Relaxed structures from a DFT study of Be on In's site at the In core of the perfect 60° dislocation in InP (F-43m)

They can include metastable forms and reference structures, such as a clean host or a free molecule. Learned potentials proposed many of the starting structures, and made any amorphous part.

Carriers that the clean core traps (288 In and 288 P atoms, charge -2), relaxed in r2SCAN:
576
Lattice="19.6787 -20.5315 -0.9592 23.5939 20.5315 0.4259 0 0 16.707" pbc="T T T"
P 25.779 -0.458 -0.325
P 23.94 -3.84 -0.059
In 19.054 -2.976 -0.065
In 26.356 -2.977 -0.053
P 16.712 -3.884 0.041
P 21.714 -7.254 0.124
P 29.093 -7.181 0.135
In 24.121 -6.4 0.091
P 31.584 -3.559 0.08
P 21.519 -17.527 0.201
In 23.975 -16.654 0.198
P 24.139 -14.086 0.221
In 26.584 -13.251 0.227
P 26.644 -10.665 0.191
In 21.776 -9.814 0.199
In 29.08 -9.791 0.215
In 16.905 -6.424 0.208
In 31.523 -6.207 0.185
P 11.422 -0.637 0.239
In 16.793 -16.687 0.262
P 16.944 -14.13 0.336
In 19.337 -13.244 0.261
P 19.378 -10.686 0.261
In 14.617 -9.859 0.398
P 14.55 -7.327 0.409
In 34.222 -2.881 0.376
P 12.24 -10.724 0.538
In 12.063 -3.091 0.452
P 42.175 -0.469 0.54
In 9.824 -6.624 0.643
P 35.018 -0.408 0.606
In 37.486 0.428 0.567
P 7.409 -7.338 0.771
P 9.803 -4.133 0.8
P 37.991 2.955 0.765
In 5.356 -2.93 0.929
In 35.847 7.286 0.893
In 33.442 4.034 0.961
P 33.434 6.55 1.018
P 6.046 -0.445 1.137
In 1.339 0.47 1.085
In 31.014 10.673 1.118
In 8.575 0.385 1.162
P 9.215 2.901 1.192
P 31.08 3.189 1.19
In 28.663 7.342 1.234
P 28.614 9.873 1.237
In 11.796 3.611 1.279
P 11.773 6.258 1.256
P 26.309 6.418 1.335
In 14.188 7.215 1.323
P 14.206 9.829 1.255
P 21.481 9.813 1.349
In 16.645 10.672 1.32
In 23.88 10.693 1.322
P 16.728 13.251 1.306
P 23.947 13.252 1.348
In 26.338 14.163 1.304
In 26.466 3.869 1.414
P 19.111 6.388 1.391
In 21.517 7.25 1.387
In 19.172 14.095 1.355
P 19.407 16.655 1.409
P 26.542 16.711 1.392
In 21.862 17.548 1.424
P 14.919 -0.559 1.47
P 16.854 2.955 1.45
P 24.113 2.961 1.499
In 19.263 3.823 1.487
In 17.26 0.403 1.636
P 22.168 -0.459 1.731
P 29.338 -0.414 1.741
In 24.541 0.426 1.731
P 20.285 -3.849 2.043
In 22.669 -2.986 2.005
P 27.686 -3.796 2.073
In 15.501 -3.009 2.11
In 30.136 -2.881 2.116
In 31.465 0.828 2.051
P 25.377 -7.239 2.192
In 20.488 -6.4 2.207
In 27.801 -6.369 2.209
P 17.943 -17.564 2.338
In 20.356 -16.657 2.297
P 20.524 -14.098 2.342
In 22.94 -13.229 2.31
P 22.992 -10.663 2.289
P 30.277 -10.719 2.317
In 25.414 -9.811 2.273
P 18.109 -7.279 2.296
P 32.729 -7.16 2.299
In 15.794 -13.246 2.437
In 18.184 -9.827 2.354
In 35.206 -6.396 2.431
P 15.804 -10.704 2.475
In 13.359 -6.49 2.511
P 13.222 -3.968 2.519
P 35.408 -3.829 2.462
In 37.918 -2.992 2.545
In 11.043 -9.924 2.644
P 38.647 -0.5 2.614
In 41.072 0.432 2.634
P 11.013 -7.412 2.713
In 34.103 0.649 2.776
In 6.283 -6.442 2.875
In 8.775 -3.176 2.916
In 36.928 3.903 2.877
P 6.373 -3.906 2.999
P 34.542 3.146 3.039
P 37.004 6.436 2.968
In 32.251 7.349 3.13
P 2.456 -0.421 3.179
In 4.922 0.466 3.22
P 5.48 2.998 3.246
P 32.214 9.87 3.189
P 9.527 -0.734 3.282
In 7.99 3.8 3.276
In 29.955 4.008 3.339
P 8.105 6.385 3.281
P 29.863 6.532 3.308
In 10.569 7.193 3.332
In 27.437 10.737 3.325
In 13.004 10.753 3.329
In 13.559 0.257 3.434
P 13.137 2.841 3.391
P 15.449 6.372 3.429
In 25.114 7.273 3.425
P 17.859 9.81 3.418
P 25.063 9.828 3.402
In 20.279 10.668 3.436
P 20.36 13.234 3.445
P 27.475 13.275 3.378
In 22.776 14.117 3.442
P 27.655 2.996 3.502
In 15.553 3.784 3.506
P 22.731 6.394 3.477
In 17.873 7.235 3.469
P 23.01 16.674 3.509
In 25.428 17.598 3.49
P 20.517 2.967 3.592
In 22.903 3.837 3.573
P 18.538 -0.459 3.764
In 20.913 0.422 3.78
In 28.112 0.48 3.817
P 25.769 -0.464 3.851
P 23.938 -3.844 4.118
In 19.053 -2.976 4.111
In 26.354 -2.98 4.132
P 16.711 -3.885 4.217
P 21.713 -7.255 4.301
P 29.092 -7.183 4.316
In 24.119 -6.402 4.269
P 31.589 -3.563 4.263
P 21.519 -17.527 4.382
In 16.806 -16.684 4.441
In 23.974 -16.655 4.377
P 24.138 -14.087 4.399
In 26.584 -13.252 4.405
In 19.342 -13.242 4.438
P 19.379 -10.685 4.437
P 26.644 -10.667 4.368
In 21.777 -9.815 4.376
In 29.079 -9.792 4.393
In 16.904 -6.425 4.384
In 31.522 -6.207 4.366
P 11.422 -0.636 4.415
P 16.951 -14.128 4.513
In 34.233 -2.907 4.547
In 14.614 -9.862 4.576
P 14.549 -7.329 4.585
In 12.063 -3.089 4.628
P 12.238 -10.729 4.716
P 35.197 -0.493 4.714
P 42.162 -0.462 4.739
In 37.604 0.42 4.722
In 9.824 -6.622 4.819
P 7.409 -7.333 4.945
P 38.011 2.957 4.944
P 9.803 -4.131 4.976
In 5.356 -2.931 5.106
In 35.837 7.278 5.076
In 33.402 4.015 5.17
P 33.426 6.538 5.201
P 6.044 -0.445 5.314
In 8.574 0.385 5.339
In 1.331 0.47 5.273
In 31.013 10.678 5.292
P 9.214 2.901 5.369
P 31.07 3.115 5.424
P 11.773 6.258 5.434
In 28.649 7.367 5.386
P 14.205 9.83 5.435
P 28.608 9.893 5.399
In 11.796 3.611 5.457
P 26.308 6.41 5.505
In 14.188 7.216 5.501
P 21.483 9.812 5.524
In 16.644 10.675 5.501
In 23.882 10.692 5.495
P 16.723 13.255 5.493
P 23.948 13.251 5.523
In 19.169 14.097 5.536
In 26.34 14.159 5.479
P 14.922 -0.557 5.647
P 16.856 2.955 5.626
In 26.472 3.856 5.593
P 19.114 6.388 5.567
In 21.52 7.249 5.562
P 19.406 16.657 5.593
P 26.542 16.709 5.568
In 21.86 17.553 5.604
P 24.11 2.962 5.671
In 19.266 3.822 5.661
In 17.264 0.403 5.812
P 22.149 -0.466 5.9
P 29.328 -0.418 5.929
In 24.516 0.424 5.897
P 20.282 -3.852 6.22
In 22.666 -2.989 6.181
P 27.68 -3.803 6.252
In 15.502 -3.007 6.287
In 30.126 -2.862 6.289
P 25.372 -7.246 6.369
In 20.486 -6.402 6.383
In 27.794 -6.371 6.389
In 31.486 0.747 6.437
P 17.939 -17.568 6.522
In 20.352 -16.66 6.478
P 20.522 -14.101 6.521
In 22.938 -13.232 6.489
P 22.99 -10.667 6.466
P 30.277 -10.718 6.496
In 18.183 -9.828 6.53
In 25.411 -9.816 6.45
P 18.108 -7.28 6.472
P 32.726 -7.152 6.482
In 15.794 -13.248 6.613
In 35.201 -6.382 6.62
P 15.804 -10.706 6.651
In 13.361 -6.486 6.687
P 13.223 -3.964 6.695
P 35.397 -3.814 6.661
In 37.909 -2.983 6.722
In 11.045 -9.917 6.82
P 38.615 -0.49 6.848
In 41.045 0.429 6.843
In 34.166 0.581 6.782
P 11.015 -7.406 6.889
In 6.284 -6.442 7.052
In 8.776 -3.176 7.093
In 36.916 3.894 7.053
P 37.008 6.43 7.143
P 6.374 -3.905 7.175
P 34.548 3.102 7.205
In 32.241 7.365 7.3
P 2.457 -0.423 7.36
In 4.922 0.466 7.398
P 5.481 2.997 7.424
P 32.216 9.885 7.364
P 9.527 -0.733 7.458
In 7.99 3.8 7.453
In 29.928 4.096 7.461
P 8.105 6.385 7.458
P 29.836 6.608 7.47
In 10.569 7.195 7.509
In 27.44 10.733 7.503
In 13.003 10.76 7.508
In 13.56 0.258 7.611
P 13.138 2.841 7.568
P 15.45 6.371 7.606
In 17.875 7.234 7.645
In 25.119 7.274 7.595
P 17.861 9.81 7.596
P 25.065 9.829 7.577
In 20.281 10.668 7.613
P 20.361 13.233 7.623
P 27.477 13.273 7.554
In 22.777 14.116 7.618
P 27.663 2.984 7.673
In 15.555 3.784 7.683
In 22.902 3.835 7.747
P 22.734 6.393 7.653
P 23.009 16.673 7.686
In 25.428 17.596 7.668
P 20.516 2.966 7.769
P 18.54 -0.459 7.943
P 25.706 -0.477 8.02
In 20.916 0.421 7.96
In 28.053 0.436 7.97
P 23.929 -3.852 8.294
In 19.053 -2.976 8.288
In 26.343 -2.981 8.304
In 24.114 -6.408 8.446
P 16.712 -3.883 8.394
P 31.585 -3.539 8.437
P 26.644 -10.666 8.546
P 21.708 -7.261 8.478
P 29.093 -7.179 8.492
In 31.518 -6.182 8.544
P 21.519 -17.53 8.561
In 16.787 -16.692 8.619
In 23.974 -16.656 8.555
P 24.138 -14.088 8.577
In 26.584 -13.252 8.582
In 19.335 -13.247 8.615
P 19.375 -10.69 8.614
In 21.773 -9.82 8.553
In 29.08 -9.787 8.571
In 16.906 -6.422 8.561
P 11.423 -0.634 8.591
P 16.944 -14.135 8.69
In 34.228 -2.822 8.729
In 14.619 -9.856 8.752
P 14.552 -7.324 8.762
In 12.064 -3.088 8.805
P 12.243 -10.717 8.891
P 42.164 -0.468 8.926
In 37.457 0.411 8.93
In 9.825 -6.62 8.996
P 35.011 -0.373 8.978
P 7.41 -7.33 9.123
P 37.996 2.938 9.12
P 9.804 -4.13 9.152
In 35.847 7.293 9.245
In 5.357 -2.931 9.283
In 33.429 4.045 9.317
In 31.428 0.788 9.402
P 33.437 6.564 9.364
P 6.045 -0.445 9.491
In 8.575 0.385 9.515
In 1.331 0.468 9.454
P 9.215 2.901 9.546
In 31.013 10.682 9.469
P 31.042 3.311 9.56
In 11.797 3.611 9.633
P 11.774 6.258 9.611
In 28.648 7.374 9.58
P 14.207 9.831 9.611
P 28.608 9.899 9.586
In 26.464 3.863 9.735
P 19.115 6.388 9.744
P 26.306 6.417 9.682
In 14.188 7.217 9.677
In 21.522 7.248 9.737
P 21.485 9.812 9.701
In 16.645 10.677 9.678
In 23.885 10.691 9.671
P 16.725 13.257 9.672
P 23.949 13.25 9.699
In 19.17 14.099 9.714
In 26.342 14.157 9.656
P 26.544 16.707 9.744
P 14.923 -0.557 9.824
P 16.857 2.955 9.804
P 24.107 2.961 9.849
In 19.267 3.822 9.839
P 19.401 16.658 9.77
In 21.856 17.549 9.782
In 17.265 0.403 9.99
P 22.149 -0.465 10.088
P 29.287 -0.376 10.105
In 24.516 0.424 10.088
P 20.28 -3.853 10.397
P 27.683 -3.792 10.423
In 22.664 -2.989 10.357
In 30.115 -2.807 10.444
P 25.374 -7.243 10.545
In 15.502 -3.007 10.464
P 22.99 -10.667 10.643
In 25.412 -9.813 10.626
P 18.107 -7.283 10.65
In 20.485 -6.404 10.56
In 27.796 -6.361 10.561
P 17.933 -17.571 10.697
In 20.347 -16.662 10.654
P 20.52 -14.102 10.697
In 22.936 -13.232 10.665
P 30.278 -10.717 10.671
In 18.181 -9.832 10.707
P 32.729 -7.15 10.651
In 15.783 -13.256 10.787
P 15.801 -10.711 10.827
In 35.201 -6.37 10.792
P 35.392 -3.802 10.828
In 13.361 -6.486 10.864
P 13.223 -3.964 10.872
In 37.902 -2.984 10.901
In 11.045 -9.917 10.995
P 38.587 -0.487 11.011
In 41.022 0.427 11.013
P 11.014 -7.406 11.066
In 33.693 0.622 11.06
In 6.285 -6.442 11.23
In 36.885 3.876 11.211
In 8.777 -3.175 11.27
P 36.996 6.417 11.314
P 6.375 -3.905 11.352
P 34.512 3.076 11.365
P 2.459 -0.426 11.539
In 32.244 7.362 11.469
P 32.216 9.883 11.54
P 9.529 -0.733 11.635
In 4.924 0.465 11.576
P 5.481 2.996 11.602
In 7.99 3.8 11.63
In 29.9 4.081 11.641
P 8.105 6.385 11.635
P 13.139 2.842 11.745
P 29.84 6.599 11.666
In 10.57 7.196 11.686
In 27.44 10.737 11.688
In 13.004 10.763 11.683
P 27.477 13.275 11.735
In 13.562 0.258 11.788
P 15.451 6.372 11.782
P 22.733 6.395 11.832
In 17.876 7.234 11.822
In 25.117 7.275 11.772
P 17.862 9.809 11.772
P 25.065 9.829 11.755
In 20.283 10.667 11.789
P 20.363 13.232 11.799
In 22.779 14.114 11.795
In 25.429 17.593 11.844
P 20.517 2.966 11.948
P 27.628 3.027 11.855
In 15.556 3.784 11.86
In 22.902 3.838 11.923
P 23.01 16.67 11.863
P 18.539 -0.459 12.123
In 20.914 0.422 12.143
In 28.085 0.514 12.123
P 25.749 -0.452 12.211
P 23.937 -3.842 12.471
In 19.053 -2.976 12.465
In 26.35 -2.965 12.469
In 24.119 -6.4 12.62
P 16.712 -3.884 12.571
P 31.58 -3.544 12.598
P 21.516 -17.53 12.736
In 23.972 -16.656 12.731
P 26.644 -10.666 12.722
In 21.774 -9.816 12.729
In 29.08 -9.788 12.745
P 21.712 -7.256 12.655
P 29.093 -7.179 12.665
In 16.906 -6.423 12.738
In 31.519 -6.189 12.712
In 16.782 -16.691 12.789
P 24.137 -14.088 12.753
In 26.583 -13.251 12.759
In 19.334 -13.246 12.79
P 19.376 -10.688 12.791
P 11.425 -0.634 12.767
P 16.942 -14.134 12.865
In 14.618 -9.857 12.927
P 14.551 -7.325 12.939
In 34.215 -2.847 12.904
In 12.064 -3.088 12.983
P 12.242 -10.72 13.067
P 42.154 -0.466 13.095
P 34.963 -0.366 13.073
In 37.431 0.426 13.077
In 9.825 -6.62 13.173
P 7.41 -7.332 13.301
P 9.804 -4.13 13.33
P 37.984 2.948 13.286
In 35.848 7.29 13.416
In 5.358 -2.932 13.46
In 33.45 4.054 13.456
P 33.434 6.567 13.541
In 1.324 0.468 13.627
In 31.016 10.679 13.646
P 6.051 -0.448 13.666
In 8.579 0.385 13.692
P 9.216 2.901 13.723
P 31.073 3.253 13.705
In 11.797 3.612 13.81
P 11.774 6.259 13.787
In 28.65 7.377 13.763
P 14.207 9.832 13.785
P 28.609 9.901 13.771
In 23.885 10.69 13.849
P 16.726 13.259 13.842
In 26.342 14.156 13.836
In 26.447 3.882 13.932
P 19.115 6.387 13.92
P 26.304 6.431 13.867
In 14.189 7.217 13.853
In 21.521 7.248 13.916
P 21.485 9.811 13.878
In 16.645 10.679 13.852
P 23.951 13.248 13.876
In 19.171 14.098 13.889
P 19.404 16.657 13.944
P 26.545 16.705 13.922
P 14.922 -0.558 14.002
P 16.857 2.955 13.981
P 24.102 2.964 14.032
In 19.267 3.822 14.016
In 21.858 17.548 13.957
P 29.312 -0.411 14.25
In 17.263 0.403 14.168
P 22.158 -0.461 14.268
In 24.527 0.428 14.264
In 31.446 0.848 14.354
In 22.668 -2.986 14.533
P 20.284 -3.85 14.574
P 27.684 -3.792 14.596
In 15.502 -3.009 14.641
In 30.132 -2.871 14.629
P 25.376 -7.239 14.721
In 20.487 -6.401 14.737
In 27.8 -6.365 14.735
In 20.344 -16.661 14.828
In 22.935 -13.231 14.841
P 22.991 -10.665 14.819
P 30.278 -10.717 14.847
In 25.413 -9.811 14.802
P 18.109 -7.279 14.826
P 32.729 -7.151 14.824
P 17.927 -17.57 14.869
P 20.519 -14.101 14.873
In 18.183 -9.828 14.884
In 15.791 -13.248 14.965
P 15.804 -10.705 15.004
In 13.36 -6.488 15.041
In 35.204 -6.375 14.965
P 13.223 -3.966 15.049
P 35.397 -3.802 14.997
In 37.91 -2.982 15.074
In 11.045 -9.921 15.172
P 11.014 -7.409 15.243
P 38.564 -0.476 15.165
In 41.013 0.429 15.181
In 34.035 0.649 15.25
In 6.284 -6.444 15.408
In 8.775 -3.177 15.447
In 36.922 3.899 15.392
P 6.374 -3.907 15.53
P 34.535 3.14 15.539
P 37.002 6.433 15.492
P 2.466 -0.426 15.705
In 4.929 0.466 15.748
In 32.254 7.358 15.653
P 32.216 9.877 15.719
P 9.527 -0.734 15.813
P 5.483 2.998 15.776
In 7.991 3.801 15.806
In 29.924 4.051 15.818
P 8.106 6.386 15.811
P 29.857 6.567 15.834
P 13.137 2.84 15.921
In 10.57 7.196 15.862
P 17.861 9.807 15.946
P 25.063 9.833 15.937
In 27.44 10.733 15.872
In 13.005 10.76 15.858
P 27.477 13.273 15.916
In 13.558 0.256 15.965
P 27.644 3.017 16.028
In 15.554 3.783 16.036
P 15.449 6.371 15.958
P 22.731 6.396 16.011
In 17.874 7.233 15.997
In 25.113 7.28 15.958
In 20.281 10.666 15.965
P 20.363 13.23 15.974
In 22.779 14.113 15.97
P 23.012 16.669 16.036
In 25.43 17.595 16.019
P 20.515 2.967 16.127
In 22.899 3.84 16.107
P 18.54 -0.458 16.3
In 20.915 0.423 16.32
In 28.112 0.508 16.316
